DFT results

Calculations on the etch step (*O)2Si(OH)2 + H2O(g) → (*O)Si(OH)3 + *OH (H2O breaking the Si-O back bond, with a neighbouring group of the surface as the proton's relay; once the site has reacted with 1 H2O) on α-quartz SiO2(10-10) with 7.6 vicinal silanols per nm² (1.31 nm² cell) with transition-state theory on HSE06-D3(BJ)//r2SCAN+rVV10 (remark: r2SCAN+rVV10 missed its lab check on barriers; a higher saddle may lie on the way) yield a log10 of the rate of crossing the barrier in s⁻¹ (from the gas at 1 Torr, per free site, 25 °C) of -17.5, a log10 of the rate of crossing the barrier in s⁻¹ (from the gas at 1 Torr, per free site, 250 °C) of -9.7, a log10 of the rate of crossing the barrier in s⁻¹ (from the gas at 1 Torr, per free site, 600 °C) of -5.4, a log10 of the rate constant of crossing the barrier in s⁻¹ (from the adsorbed state, 25 °C) of -16.9, a log10 of the rate constant of crossing the barrier in s⁻¹ (from the adsorbed state, 250 °C) of -4.8 and a log10 of the rate constant of crossing the barrier in s⁻¹ (from the adsorbed state, 600 °C) of 1.7.